{"formula": "Al3In2P2As3", "sg": "C2, monoclinic", "xc": "HSE06", "unit cell dimension a [Å]": 12.82, "b-axis lattice constant [Å]": 5.761, "c-axis lattice parameter [Å]": 9.093}
{"formula": "Al4Ga3InP8", "sg": "R3m, rhombohedral", "xc": "r2SCAN", "unit cell dimension a [Å]": 3.903, "c-axis lattice parameter [Å]": 76.62}
{"formula": "GaPd2RhSc4", "sg": "R-3m, rhombohedral", "xc": "r2SCAN", "unit cell dimension a [Å]": 4.650, "c-axis lattice parameter [Å]": 22.83}
{"formula": "WNbSe4", "sg": "Cm, monoclinic", "xc": "r²SCAN+D3(BJ)", "unit cell dimension a [Å]": 5.855, "b-axis lattice constant [Å]": 3.381, "c-axis lattice parameter [Å]": 12.96, "ρ [g/cm^3]": 7.760, "mean NN distance [Å]": 2.561, "W–neighbour distance averaged over the 6 closest atoms [Å]": 2.546}
{"formula": "In2Na2SiS6", "sg": "Cc, monoclinic", "xc": "HSE06", "unit cell dimension a [Å]": 12.06, "b-axis lattice constant [Å]": 7.951, "c-axis lattice parameter [Å]": 12.37}
{"formula": "Ga5In2Sb7", "sg": "P1, triclinic", "xc": "PBEsol", "unit cell dimension a [Å]": 6.235, "b-axis lattice constant [Å]": 7.632, "c-axis lattice parameter [Å]": 9.831}
{"formula": "MnLi2SiO4", "sg": "Pmn21, orthorhombic", "case": "Bi atom occupying a Mn lattice site (Bi_Mn), 1 out of 4", "xc": "r2SCAN", "unit cell dimension a [Å]": 6.420, "b-axis lattice constant [Å]": 5.369, "c-axis lattice parameter [Å]": 5.059, "average distance from the dopant site to its 4 nearest neighbors [Å]": 2.422, "ΔV/V (per-atom volumes) [%]": 4.527}
{"formula": "Sc3HfZn4", "sg": "P4/mmm", "xc": "r2SCAN", "unit cell dimension a [Å]": 3.306, "c-axis lattice parameter [Å]": 13.35}
{"formula": "In3Ga2Al3As8", "sg": "Cm", "case": "Sn substituting for Al (site 1 of 3), 1 in 9", "xc": "r2SCAN", "unit cell dimension a [Å]": 13.81, "b-axis lattice constant [Å]": 4.144, "c-axis lattice parameter [Å]": 14.34, "average distance from the dopant site to its 4 nearest neighbors [Å]": 2.635, "ΔV/V (per-atom volumes) [%]": 1.702}
{"formula": "CsCuCdSe2", "sg": "Cmme", "xc": "r2SCAN", "unit cell dimension a [Å]": 6.685, "b-axis lattice constant [Å]": 14.69, "c-axis lattice parameter [Å]": 6.118, "ρ [g/cm^3]": 5.161, "mean NN distance [Å]": 2.634, "mean nearest-neighbor distance dNN(Se) [Å]": 2.262}
{"formula": "CdCoC2O6", "sg": "R-3", "case": "N substituting for O, 1 in 24", "xc": "r2SCAN", "unit cell dimension a [Å]": 4.786, "c-axis lattice parameter [Å]": 15.57, "avg. dopant–NN distance [Å]": 1.329, "ΔV/V (per-atom volumes) [%]": -0.175}
{"formula": "H6PNO4", "sg": "I-42d", "xc": "r2SCAN", "unit cell dimension a [Å]": 7.343, "c-axis lattice parameter [Å]": 7.618, "expt.": "a = 7.501, c = 7.549 Å (298 K)"}
{"formula": "ZrCo2Si2", "sg": "I4/mmm, tetragonal", "case": "Zn atom occupying a Zr lattice site (Zn_Zr), 1 out of 5", "xc": "r2SCAN", "unit cell dimension a [Å]": 3.725, "c-axis lattice parameter [Å]": 9.551, "average distance from the dopant site to its 16 nearest neighbors [Å]": 2.950, "ΔV/V (per-atom volumes) [%]": -0.204}
{"formula": "K4Ag2SbBi", "sg": "Amm2, orthorhombic", "xc": "r2SCAN", "unit cell dimension a [Å]": 6.313, "b-axis lattice constant [Å]": 10.57, "c-axis lattice parameter [Å]": 8.395}
{"formula": "Al2ZnCu4Sc", "sg": "P4/mmm, tetragonal", "xc": "r2SCAN", "unit cell dimension a [Å]": 4.205, "c-axis lattice parameter [Å]": 6.248}
{"formula": "Ga2AgLiS4", "sg": "I-4, tetragonal", "case": "Pb atom occupying an Ag lattice site (Pb_Ag), 1 out of 4", "xc": "r2SCAN", "unit cell dimension a [Å]": 5.796, "c-axis lattice parameter [Å]": 10.32, "average distance from the dopant site to its 4 nearest neighbors [Å]": 2.801, "ΔV/V (per-atom volumes) [%]": 4.513}